Calculated properties

Within r2SCAN+rVV10, an R-type GaS bilayer shifted halfway from AbbA BccB to AbbA CaaC stacking (out-of-plane pressure of 4 GPa, stacking labeled bottom to top, anions in uppercase) (remark: not checked against measurements) is found to have an energy (enthalpy) relative to AbbA BccB stacking of 41.89 meV per unit cell and an interlayer distance between facing atomic planes of 2.868 Å.